DFT results

Ta7Nb5 in Cmmm | DFT-r2SCAN (remark: metallic, and in good metals electrons carry most of the heat) | bulk/shear modulus ratio: 4.37 | longitudinal sound velocity: 4.33 km s⁻¹ | v$_{t}$: 1.81 km s⁻¹ | mean acoustic wave velocity: 2.05 km s⁻¹ | Debye temperature θ$_{D}$: 233 K | minimum lattice contribution to the thermal conductivity: 0.64 W/m·K
Mn$_{6}$OF$_{11}$ in C2, no. 5 | r²SCAN+U | bulk/shear modulus ratio: 3.19 | longitudinal sound velocity: 6.05 km s⁻¹ | v$_{t}$: 2.85 km s⁻¹ | mean acoustic wave velocity: 3.20 km s⁻¹ | Debye temperature θ$_{D}$: 408 K | minimum lattice contribution to the thermal conductivity: 1.2 W/m·K